Computed values

wurtzite ZnS (space group #186), Ta incorporated on the Zn sublattice, 1 out of 18 by HSE (remark: doubtful: the moment doesn't fit the electron count, so bands are partly filled on this k-mesh) → computed max. energy gap near EF 1.863 eV, computed energy separation between the highest filled and lowest empty states 0.000 eV, total spin moment per cell 2.752 Bohr magnetons, maximum local spin moment 1.369 Bohr magnetons; vs experiment: undoped ZnS (2H, P63mc): band gap 3.91 eV (2 K, gap at Gamma)
Cs3AgF4 (100) surface (space group #71), film 6.0 angstroms in thickness by HISS → electron affinity (EA) 1.36 eV
YScInN3 (space group P4/nmm), (100) surface, 8.3 Å film by r²SCAN → γ_surf 2.27 J/m^2
Ni2AlO4 (space group #141), neutral B at an interstitial site, 28-atom host supercell by r²SCAN → DOS near EF (about ±0.4 eV) 0.298 states/eV per atom, spin polarization near EF 27.81 %, total spin moment per cell 15.01 Bohr magnetons, maximum local spin moment 1.641 Bohr magnetons
LaAg3Al2 (space group #191), In incorporated on the Al sublattice, 1 out of 12 by mBEEF → DOS near EF (about ±0.4 eV) 0.526 states/eV per atom
Ti2TaMoPt4Al8 (space group #42) by HSE (remark: doubtful: it includes the strain energy of another functional's geometry) → energy of mixing ΔE_mix (reference states: TiMoPt2Al4 and TiTaPt2Al4, both in space group Pmm2) -2.411 meV per atom
NiAgCu5 (space group #160) by EAM (force field) → compression modulus 121 GPa
SrLaTi2O6 (space group #31), neutral Sr on the La site, supercell size: 40 atoms, reference: pure elements by vdW-DF (remark: doubtful: it includes the strain energy of another functional's geometry) → E_f -0.05 eV
Cs2TaVCl12 (space group #10) by LDA (remark: doubtful: it includes the strain energy of another functional's geometry) → energy of mixing ΔE_mix (reference states: CsVCl6 and CsTaCl6, both in space group C2/m) 0.996 meV per atom
VSnO2 (11-20) surface (space group #166), film 7.6 angstroms in thickness by HSE (remark: doubtful: it includes the strain energy of another functional's geometry) → γ_surf 1.10 J/m^2
Mg3RhIn3 (space group #194), Zn incorporated on the In sublattice, 1 out of 12 by PET-MAD-S 1.6 (machine-learned potential) → substitutional energy 0.43 eV
Zr6GaBi2 (space group #189) by N12 → DOS near EF (about ±0.4 eV) 0.525 states/eV per atom